{"compound": "As1 Bi1 Hf3 P1 Ru3", "space_group": "P-6", "system": "pressure: 2.5 GPa", "method": "DFT-PBEsol", "length of lattice vector a [Å]": 6.640, "c-axis lattice parameter [Å]": 3.876, "crystallographic density Dx [g/cm3]": 12.94, "mean distance to the closest neighbouring atom [Å]": 2.537, "minimum distance from P to its nearest neighbors [Å]": 2.411, "maximum distance from P to its first-shell neighbors [Å]": 2.648}